DFT results

IrCo2Al (space group P4/mmm), (110) surface, 7.4 Å film | HSE06 hybrid DFT | spin polarization ratio near the Fermi energy 16.08 % | largest on-site spin moment 1.901 μB
EuHg (space group Pm-3m), (110) surface, 5.4 Å film | r2SCAN meta-GGA | spin polarization ratio near the Fermi energy 22.93 % | largest on-site spin moment 7.035 μB
Fe3Al (space group Immm, #71) | GGA-PBEsol (remark: doubtful) | spin polarization ratio near the Fermi energy -18.15 %
CaMnRuSi2 (space group I-4m2, #119), (100) surface plane, 6.0 Å thin film | HISS (remark: doubtful) | spin polarization ratio near the Fermi energy -9.49 %
MnFe4Al3 (space group P4/mmm, #123) | GGA-PBEsol (remark: doubtful) | spin polarization ratio near the Fermi energy -0.58 %
Ti2Co4Al3 (space group P-3m1, #164), substitutional Si on the Al site (SiAl) (14-fold site), substitution level 1/12 | GGA-PBEsol (remark: doubtful: the average over energy may be far from the value at the Fermi level itself, and can even change the other way) | spin polarization ratio near the Fermi energy 11.80 %
Ti2IrCo2NiAl2 (space group P-4m2, #115) | GGA-PBEsol | spin polarization ratio near the Fermi energy 8.47 % | largest on-site spin moment 0.801 μB
Ba3FeRuO8 (space group R3m, #160) | WC | spin polarization ratio near the Fermi energy 21.75 % | largest on-site spin moment 2.802 μB